First-principles data

With transition-state theory on rev-vdW-DF2//r2SCAN+rVV10, we obtain for the reaction FC6H4NH2 → C6H5FN* + H* (by N-H scission, opening one of the surface's Si-O bonds) on non-crystalline SiO₂ with 4.1 surface OH groups per square nanometer (A = 1.45 nm², P = 10 Pa) (remark: this method missed its lab check on sticking probabilities; one patch of a glass that a learned potential made; the product can fall back, so it assumes a further step that takes 1 s; the slab has a lower form; with estimated vibrations) a log10 of the net rate per site in s⁻¹ at 150 °C, ignoring competing reactions of -11.1, a log10 of the net rate per site in s⁻¹ at 250 °C, ignoring competing reactions of -11.6, a log10 of the net rate per site in s⁻¹ at 350 °C, ignoring competing reactions of -12.0 and a log10 of the net rate per site in s⁻¹ at 450 °C, ignoring competing reactions of -12.4.

With transition-state theory on ωB97M-V//r2SCAN+rVV10, we obtain for the reaction [C2H2N3]* + Hf(NMe2)4 → NMe2* + [C2H2N3]Hf(NMe2)3 (Hf(NMe2)4 = tetrakis(dimethylamido)hafnium) at a full inhibitor layer of 1,2,4-triazole (bound by triazole + NH2* → C2H2N3* + NH3; 3.4 per nm²), less one molecule per cell, on amorphous Si3N4 with 4.3 NH2 and 4.3 NH per nm² (1.16 nm² cell, gas at 10 Pa) (remark: not checked against measurements; its edge-sharing tetrahedra may be unusually reactive; one patch of a glass that a learned potential made; the slab has a lower form; with estimated vibrations) a log10 of the net rate per site in s⁻¹ at 150 °C, ignoring competing reactions of -11.0, a log10 of the net rate per site in s⁻¹ at 250 °C, ignoring competing reactions of -9.8 and a log10 of the net rate per site in s⁻¹ at 350 °C, ignoring competing reactions of -9.1.